Calculated properties

Mg2SeTe (space group P-4m2, #115) by GGA-PBEsol (remark: without LO-TO splitting) -> top zone-centre optical mode 293 cm^-1
La4SSe5 (space group Immm, #71) by PET-OMAD-S (machine-learned potential) -> atomic volume 30.8 Å3/atom
Cu2YbLiP2 (space group P-3m1, #164) by WC -> calculated bandgap energy 0.00 eV
Pd3Hf5 (space group P4/mmm, #123) by PET-OMat-S (machine-learned potential) -> atomic volume 19.3 Å3/atom
C20H14S2 (space group P21/c, #14), P = 2 GPa by HSE06+D3 -> lattice parameter along the a axis 13.43 Å, lattice parameter b 7.044 Å, length of lattice vector c 6.917 Å, crystal density 1.633 g/cm^3, avg. NN distance r_NN 1.200 Å, shortest C–neighbor distance in the first coordination shell 1.079 Å
Li3SbS3 (space group R-3), -1% biaxial strain in the (0001) plane by DFT-LDA -> average electron effective mass 0.99 m₀
Pd4Pt4Fe (space group I4/mmm, #139) by SOGGA -> density of states within about 0.2 eV of the Fermi energy 1.003 states/eV per atom, spin polarization near E_F -7.22 %, largest on-site spin moment 3.285 μB
Ta3VIr2 (space group Fmm2), on the lattice of Ta3VCo2 by r²SCAN+rVV10 -> density of states within about 0.2 eV of the Fermi energy 0.648 states/eV per atom